First-principles data

gas-phase dissociative ionization e⁻ + HfCp2(OMe) → HfCp(OMe) + Cp⁺ + 2 e⁻ | r2SCAN-D4//ωB97X-D3(BJ) (remark: not checked against measurements) | thermodynamic energy threshold E_thr at 0 K: 12.57 eV
Mo(110) with one threefold-site O atom per two top-layer Mo atoms (2×1 periodicity), surface O atom (bonded to 2 Mo, and to B of the adsorbate; 0.6 Å above the adsorbate-free surface's top heavy atom) beside reacted BCl3 (split into BCl2 (on Mo and O) and Cl (on Mo)), coverage 0.89 per nm² | PBEsol ΔSCF on r2SCAN+rVV10 geometries (remark: its lab check passed, but had no case like this; other products may be lower) | O 1s core-level binding energy (CLBE, Fermi-level reference, aligned to one measured peak): 531.74 eV
amorphous In2O3, O atom (bonded to 4 In; 2.60 Å from the defect) at interstitial H (charge -1; as H on metal; nearest metals In at 1.8 Å, In at 2.0 Å, In at 2.2 Å, In at 3.0 Å and In at 3.4 Å) | r2SCAN (remark: not checked against measurements; a learned potential made the glass; usually not the lowest form at this charge; includes a lasting rearrangement of the glass; without the cell's charged background, about 0.2 eV higher per unit of positive charge; with the core hole its sign may differ) | initial-state O 1s core-level binding energy shift relative to the O average in the defect-free film: -0.13 eV | initial-state O 1s core-level shift (CLS) from the same atom's binding energy in the pristine structure: -0.12 eV
hydrogen at an interstitial site near the interface of nitrided SiO2 with the polar basal faces of 4H-SiC, 1.0 Å into the amorphous SiO2 from interface 2, the C face, (000-1), of 4H-SiC against nitrided SiO2, bonded to 1 O at charge +1, bonded to 1 O at charge -1 | HSE06 (remark: one site in one model; the H stays a proton, with its electrons on the stack's own atoms; this method missed its lab check) | vertical 0 → -1 trap level referenced to the VBM of 4H-SiC: 2.77 eV | E_relax after vertical transition (0 → -1): 1.38 eV | vertical -1 → 0 trap level referenced to the VBM of 4H-SiC: 0.65 eV | E_relax after vertical transition (-1 → 0): 0.74 eV | configuration coordinate displacement ΔQ for the 0/-1 transition: 3.0 amu^½ Å
O vacancy with added S near the amorphous SiO2/amorphous InGaZnO4 interface (model 2), 6.6 Å into the amorphous InGaZnO4 from interface 1 | HSE06 (remark: one site in one model; a metastable level; the glass itself may hold the carrier; this method missed its lab check) | thermodynamic transition level ε(+2/+1) relative to the valence band maximum of amorphous InGaZnO4: 2.35 eV | thermodynamic transition level ε(+1/0) relative to the valence band maximum of amorphous InGaZnO4: 0.74 eV
amorphous SiO2 surface with an F coverage of 4.1 nm⁻², ligand transfer F* + Hacac → acac* + HF, which hands acac to a top Si atom (originally bonded to 3 O and 1 F), 1.45 nm² cell | r2SCAN+rVV10 (remark: one patch of a glass that a learned potential made) | Bader charge of the reacting Si atom at the transition state: 3.36 e | Bader charge of the reacting F atom at the transition state: -0.80 e | Bader charge of the reacting H atom at the transition state: 0.70 e
SiCl2N(CH3)2 adsorbed on Si-terminated ZrSi2(021) (axes c < a < b) | RPBE//rev-vdW-DF2 (remark: the same calculation in rev-vdW-DF2 missed its lab check) | formation energy with respect to gaseous CH4, NH3, SiH4, HCl and H2: 0.37 eV
β-nickel monoaluminide, Hf-for-Al substitution | PBEsol (remark: not checked against measurements) | V_rel: 8.8 Å^3 | dE_f/dε for biaxial strain in the (001) plane, tension positive: -66 meV/% | slope of defect formation energy vs. axial tensile strain, uniaxial stress in the [100] direction: -20 meV/%